Computed values

At the r²SCAN level, the yttrium tantalum carbide Y5Ta2C7 in Cmmm shows a field gradient's asymmetry (Ta) of 0.12.

According to r²SCAN, the V-Rh-Pt compound V4Rh4Pt5 in I4/m has a field gradient's asymmetry (V) of 0.18.

According to r2SCAN+U, the silver nickel gold oxide AgNiAuO4 in Imma has a field gradient's asymmetry (Ag) of 0.40.

At the r²SCAN level, the Ti-Rh-Ir compound Ti4RhIr in C2/m shows a field gradient's asymmetry (Rh) of 0.35, a field gradient Vzz (Ir) of -9.65 ×10²¹ V/m², a field gradient's asymmetry (Ir) of 0.02, a quadrupole coupling size (Ir) of 190 MHz and a highest NQR line (Ir) of 95.2 MHz.

According to r²SCAN, the bismuth gold oxide Bi2AuO5 in P4/ncc has a field gradient's asymmetry (Bi) of 0.52, a field gradient Vzz (Au) of 1.26 ×10²¹ V/m² and a field gradient's asymmetry (Au) of 0.00.

At the r²SCAN level, LaPtCuAl5 in Imm2 shows a field gradient's asymmetry (Cu) of 0.09.

According to r²SCAN, the Ca-Rh-Ir compound Ca2Rh3Ir in P6_3/mmc has a field gradient's asymmetry (Rh) of 0.29.

According to r²SCAN, the iron gold chromium sulfide FeAu2CrS4 in P-3m1 has a field gradient's asymmetry (Cr) of 0.33.

According to r2SCAN+rVV10, the gold gallium telluride AuGaTe2 in Ibam has a field gradient's asymmetry (Te) of 0.05.

According to r²SCAN, the Mo-Fe-Pt compound MoFe3Pt12 in P4/mmm has a field gradient's asymmetry (Mo) of 0.17.

According to r²SCAN, the Zr-Ta-Ir compound Zr2Ta3Ir in P6_3/mmc has a field gradient's asymmetry (Ta) of 0.71.

According to r2SCAN+rVV10, the rubidium mercury plutonium sulfide RbHgPuS3 in Cmcm has a field gradient's asymmetry (Rb) of 0.12, a field gradient Vzz (Hg) of -26.1 ×10²¹ V/m² and a field gradient's asymmetry (Hg) of 0.21.

At the r2SCAN+rVV10 level, the lithium thallium mercury telluride LiTlHgTe2 in C2/m shows a field gradient's asymmetry (Tl) of 0.03.

At the r²SCAN level, the Y-Cu-Au compound YCu2Au4 in I4/mmm shows a field gradient's asymmetry (Cu) of 0.00.

At the r²SCAN level, the Mg-Pd-Pt compound MgPd4Pt4 in I4/mmm shows a field gradient's asymmetry (Pd) of 0.75.

According to r²SCAN, Sr2Au6SnSi in Pmmn has a field gradient's asymmetry (Si) of 0.80.